r²SCAN, of the electrons alone, at long wavelengths predicts that raspite-type PbWO4 has a birefringence of 0.051 and an index of refraction of 2.170. As measured, PbWO4 (P21/c) has a refractive index of 2.27 (raspite, at 589 nm). As measured, PbWO4 (stolzite, I41/a) has a size of the birefringence of 0.08 (at 589 nm). r²SCAN, of the electrons alone, at long wavelengths predicts that monoclinic ZnSc3InGa4TiO15 [C2] has a birefringence of 0.109 and an index of refraction of 2.005. r²SCAN, of the electrons alone, at long wavelengths gives monoclinic Ca2ErTaO6 [P21/c] a birefringence of 0.024 and an index of refraction of 2.017. r²SCAN, of the electrons alone, at long wavelengths gives perovskite YGaO3 [Pnma] a birefringence of 0.031 and an index of refraction of 2.049. r²SCAN, of the electrons alone, at long wavelengths gives double perovskite Sr2YTaO6 a birefringence of 0.010 and an index of refraction of 2.009. r²SCAN, of the electrons alone, at long wavelengths predicts that orthorhombic Sc2HfO5 [Cmc21] has a birefringence of 0.050 and an index of refraction of 1.970. r²SCAN, of the electrons alone, at long wavelengths gives orthorhombic ScGaO3 [Pna21] a birefringence of 0.050 and an index of refraction of 2.000. HSE06, of the electrons alone, at long wavelengths gives pseudobrookite Sc2TiO5 a birefringence of 0.060 and an index of refraction of 2.015. HSE06, of the electrons alone, at long wavelengths gives orthorhombic SrNb2O6 [Pbcn] a birefringence of 0.099 and an index of refraction of 1.988. r²SCAN, of the electrons alone, at long wavelengths predicts that orthorhombic Sc2Ti5O13 [Cmcm] has a birefringence of 0.182 and an index of refraction of 2.292. r²SCAN, of the electrons alone, at long wavelengths predicts that monoclinic Hf3SnO8 [C2/c] has a birefringence of 0.070 and an index of refraction of 2.075. r²SCAN, of the electrons alone, at long wavelengths predicts that perovskite YScO3 has a birefringence of 0.054 and an index of refraction of 2.085. r²SCAN, of the electrons alone, at long wavelengths predicts that cubic HfTe3O8 [Ia-3] has a birefringence of 0.000 and an index of refraction of 2.062. r²SCAN, of the electrons alone, at long wavelengths gives monoclinic Sr5LaAlHf3Ge2O18 [P21/m] a birefringence of 0.018 and an index of refraction of 2.017. r²SCAN, of the electrons alone, at long wavelengths predicts that monoclinic LaTaO4 has a birefringence of 0.050 and an index of refraction of 2.173. r²SCAN, of the electrons alone, at long wavelengths predicts that monoclinic LaSc(BO3)2 [P21] has a birefringence of 0.108 and an index of refraction of 1.923.